Simulation summary

Calculations on the reaction O-Co(C5H5)* + NH3 → O-Co(NH2)* + CpH (co-reactant's ligand exchange; following O-H* + CoCp2 → O-Co(C5H5)* + CpH; the grafted Co is bonded to one O and one OH of the surface) on silanol-terminated SiO₂(101) in the α-cristobalite structure, αOH = 4.9 OH/nm² (single silanols only) (1.63 nm² surface cell) with ωB97M-V//r2SCAN+rVV10 (remark: not checked against measurements; the reference surface isn't in its lowest form) yield a product desorption energy of 0.49 eV.